First-principles data

Q: What does PBEsol+U give for Zn2SeTe (P3m1)?
A: The elastic stiffness constant C13 is 31.89 GPa, the elastic stiffness constant C33 is 108.7 GPa and the elastic stiffness constant C44 is 20.59 GPa.

Q: What does GGA-PBE give for Mn2Fe2PdNi3 (Pmmm) (+1.5% uniaxial strain along [010])?
A: The longest Ni–neighbour distance in the first coordination sphere is 2.702 Å and the mean transverse strain ε_trans is -0.527 %.